DFT results

crystal, space group, theory, result
MgVBr₄, P2/m, r²SCAN+U+rVV10, avg. Bader charge (Mg) 1.71 e; avg. Bader charge (V) 1.35 e; avg. Bader charge (Br) -0.76 e
Ti₂AuC, R-3m, r2SCAN, D(E_F) 0.77 per eV per atom